DFT results

Q: What does HSE06 give for NaAg$_{3}$Li$_{2}$Sb$_{2}$ in P3m1 (remark: doubtful: the cell and its end members may not have kept one structure)?
A: The enthalpy of mixing ΔH$_{mix}$ from the P63/mmc end members Na$_{2}$LiSb and Ag$_{2}$LiSb is -0.653 meV/atom.